Within rev-vdW-DF2, the band of the O-H stretch of OH bonded to Si (one mode per cell) at the reacting site before the step Sn-O-H* + HfCl4 → Sn-O-HfCl3* + HCl (earlier: SnCl4 binds at O-H and loses Cl as HCl, then H2O replaces the grafted group's Cl with OH, releasing HCl (three times)) on α-cristobalite SiO2(101) with a single-silanol density of 4.9 nm⁻² (1.6 nm² cell) (remark: such values missed their lab check in r2SCAN+rVV10) is found to have a harmonic wavenumber of 3664 cm-1.